Computed values

- cadmium-doped zinc blende ZnS, 50 at.% on the cation sublattice, 0 GPa, Zn24Cd24S48 quasirandom supercell, single configuration: r2SCAN+rVV10 effective coordination of Zn atoms 4.0, mean bond length around Zn 2.342 Å, effective coordination of Cd atoms 4.0, mean bond length around Cd 2.519 Å, effective coordination of S atoms 3.8, mean bond length around S 2.414 Å
- layered hexagonal (held flat) ZnS with Cd on 8.33% of the cation sites, stress-free, one quasi-random Zn44Cd4S48 cell: r2SCAN+rVV10 effective coordination of Zn atoms 3.3, mean bond length around Zn 2.303 Å, effective coordination of Cd atoms 4.2, mean bond length around Cd 2.545 Å, effective coordination of S atoms 3.4, mean bond length around S 2.319 Å
- wurtzite ZnO with Zr on 4.17% of the cation sites and compensating vacancies on 4.17% of the cation sites, stress-free, one quasi-random Zn44Zr2O48 cell: r2SCAN+rVV10 effective coordination of Zn atoms 4.0, mean bond length around Zn 1.965 Å, effective coordination of Zr atoms 4.0, mean bond length around Zr 1.987 Å, effective coordination of O atoms 3.8, mean bond length around O 1.967 Å
- layered hexagonal (held flat) ZnO with Ca on 8.33% of the cation sites, clamped to the wurtzite phase's (0001) plane at +3% biaxial strain, one quasi-random Zn44Ca4O48 cell: r2SCAN+rVV10 effective coordination of Zn atoms 3.8, mean bond length around Zn 1.966 Å, effective coordination of Ca atoms 4.7, mean bond length around Ca 2.201 Å, effective coordination of O atoms 3.7, mean bond length around O 1.978 Å